Crystal  Symmetry  Functional  Absorptive part of the interband relative permittivity at 0.5 eV  Absorptive part of the interband relative permittivity at 0.75 eV  Absorptive part of the interband relative permittivity at 1 eV  Absorptive part of the interband relative permittivity at 1.25 eV  Absorptive part of the interband relative permittivity at 1.5 eV  Absorptive part of the interband relative permittivity at 2 eV
NbCo2B2  P21/m  r2SCAN meta-GGA  55  35  35  43  36  26